{"formula": "amorphous Al2O3 on amorphous InGaZnO4", "case": "added F atom (bonded to 1 Ga at 1.93 Å and 1 Zn at 2.11 Å with an angle of 117°; 2.6 Å into the amorphous InGaZnO4 from the interface) at Sn on Ga's site with added F (charge 0; 2.8 Å into the amorphous InGaZnO4 from the interface) in a stack", "xc": "HSE", "remark": "one small model of the interface; includes a wider rearrangement of the stack", "fluorine partial atomic charge (IAO scheme, ground state) [e]": -0.59}
{"formula": "monolayer WSe₂ capped with amorphous HfO₂", "case": "added F atom (bonded to 2 W at 2.09 to 2.14 Å with an angle of 96°; 2.0 Å into the monolayer WSe2 from the interface) at a Se vacancy with added 2 F (charge -2; 1.2 Å into the monolayer WSe2 from the interface) in a stack", "xc": "HSE06 on HSE06+D3(BJ) geometries", "remark": "one small model of the interface", "fluorine partial atomic charge (IAO scheme, ground state) [e]": -0.50}